DFT results

* clean W(100), one impact of a neutral 15 eV He atom, incident along the normal, on a line that passes 1.18 Å from W at the top and 1.37 Å from W 1.5 Å below the top, slab at 0 K, depths below the host's highest atom, negative above it: r2SCAN molecular dynamics (remark: one trajectory, not a mean) kinetic energy of the target slab 436.4 fs into the simulation 2.27 eV
* restructured a-Si$_3$N$_4$ with NH$_2$ and NH, one impact of a neutral 35 eV Ar atom, incident along the normal, aimed at a point 0.1 Å from the highest Si atom, on a line that passes 0.60 Å from H 0.7 Å above the top and 0.66 Å from N at the top, slab at 0 K, depths below the host's highest atom, negative above it: r2SCAN molecular dynamics (remark: the total energy wasn't well conserved; one trajectory, not a mean; a learned potential made the glass) kinetic energy of the target slab 1 fs into the simulation 0.00 eV, kinetic energy of the target slab 6 fs into the simulation 0.00 eV, kinetic energy of the target slab 11 fs into the simulation 0.04 eV, kinetic energy of the target slab 16.1 fs into the simulation 1.46 eV, kinetic energy of the target slab 21.2 fs into the simulation 6.27 eV, kinetic energy of the target slab 22.6 fs into the simulation 8.24 eV
* silicon (100) (clean p(2×2) buckled-dimer starting surface, added fluorine coverage 13.5 nm⁻²), one impact of a neutral 25 eV H atom, incident along the normal, on a line that passes 0.72 Å from F 1.0 Å above the top and 1.81 Å from Si 0.2 Å below the top, slab at 0 K, depths below the host's highest atom, negative above it: r2SCAN molecular dynamics (remark: one trajectory, not a mean) kinetic energy of the target slab 0.1 fs into the simulation 0.00 eV, kinetic energy of the target slab 1 fs into the simulation 0.00 eV, kinetic energy of the target slab 2 fs into the simulation 0.00 eV, kinetic energy of the target slab 2.9 fs into the simulation 0.00 eV, kinetic energy of the target slab 3.8 fs into the simulation 0.01 eV, kinetic energy of the target slab 4.8 fs into the simulation 0.06 eV
* α-cristobalite SiO$_2$(101) bearing 4.9 single silanols per nm² plus 4.9 added HCl per nm², one impact of a neutral 50 eV Ar atom, incident along the normal, aimed at a point 0.1 Å from the highest Si atom, on a line that passes 1.42 Å from Cl 2.3 Å above the top and 0.07 Å from H 0.8 Å above the top, slab at 0 K, depths below the host's highest atom, negative above it: r2SCAN molecular dynamics (remark: one trajectory, not a mean) kinetic energy of the target slab 27.3 fs into the simulation 10.09 eV, kinetic energy of the target slab 33.3 fs into the simulation 15.38 eV, kinetic energy of the target slab 79.1 fs into the simulation 19.27 eV, kinetic energy of the target slab 199.3 fs into the simulation 17.22 eV, kinetic energy of the target slab 354.4 fs into the simulation 7.95 eV, kinetic energy of the target slab 501.3 fs into the simulation 5.57 eV
* bare Si0.5Ge0.5(100), with buckled dimers (p(2×2)), one impact of a neutral 50 eV Ar atom, incident at 75° from the normal, on a line that passes 1.37 Å from Ge 1.4 Å below the top and 1.78 Å from Si 0.9 Å below the top, slab at 0 K, depths below the host's highest atom, negative above it: r2SCAN molecular dynamics (remark: one trajectory, not a mean) kinetic energy of the target slab 201.9 fs into the simulation 0.95 eV, kinetic energy of the target slab 242.6 fs into the simulation 1.12 eV
* (2×1)-O phase on Mo(110), with half a monolayer of O in threefold hollow sites, one impact of a neutral 50 eV Ar atom, incident along the normal, on a line that passes 0.97 Å from Mo 0.1 Å below the top and 1.70 Å from Mo at the top, slab at 0 K, depths below the host's highest atom, negative above it: r2SCAN molecular dynamics (remark: one trajectory, not a mean) kinetic energy of the target slab 0.8 fs into the simulation 0.00 eV, kinetic energy of the target slab 5 fs into the simulation 0.00 eV, kinetic energy of the target slab 9.2 fs into the simulation 0.00 eV, kinetic energy of the target slab 13.4 fs into the simulation 0.01 eV, kinetic energy of the target slab 17.8 fs into the simulation 0.15 eV, kinetic energy of the target slab 21.8 fs into the simulation 3.15 eV
* pristine amorphous InGaZnO$_4$ surface, one impact of a neutral 25 eV Cl atom, incident along the normal, on a line that passes 0.86 Å from O 2.0 Å below the top and 1.02 Å from Zn 2.0 Å below the top, slab at 0 K, depths below the host's highest atom, negative above it: r2SCAN molecular dynamics (remark: one trajectory, not a mean; a learned potential made the glass) kinetic energy of the target slab 0.8 fs into the simulation 0.00 eV, kinetic energy of the target slab 6.1 fs into the simulation 0.00 eV, kinetic energy of the target slab 11.5 fs into the simulation 0.01 eV, kinetic energy of the target slab 16.8 fs into the simulation 0.05 eV, kinetic energy of the target slab 22.5 fs into the simulation 0.81 eV, kinetic energy of the target slab 25.6 fs into the simulation 3.52 eV
* ML WSe$_2$, one impact of a neutral 50 eV Ar atom, incident along the normal, aimed at a point 0.1 Å from the middle of the widest gap between the top atoms, on a line that passes 1.81 Å from Se at the top and 1.94 Å from Se at the top, slab at 0 K, depths below the host's highest atom, negative above it: r2SCAN molecular dynamics (remark: one trajectory, not a mean) kinetic energy of the target slab 135.6 fs into the simulation 7.98 eV, kinetic energy of the target slab 474.7 fs into the simulation 10.33 eV